Computed values

| Crystal | Symmetry | Case | Functional | Remark | Result |
|---|---|---|---|---|---|
| copper molybdate-III | - | -1.5% (010) biaxial strain | GGA-PBEsol | not the ground state; without LO-TO splitting | highest-frequency Γ mode without LO–TO splitting 838 cm-1 |
| Ga3Al3As4Sb2 | Cm | - | r²SCAN | - | hole effective mass (harmonic mean over directions) 0.196 m₀; maximum phonon frequency at Γ (simulation cell) 366.1 cm-1 |
| La3LuCo4Si4 | I4mm | - | PET-OMat-S (machine-learned potential) | - | enthalpy of formation -0.67 eV/atom |
| scandium oxyorthosilicate | I4_1/amd | - | mBEEF | - | hole effective mass (harmonic mean over directions) 1.819 m₀ |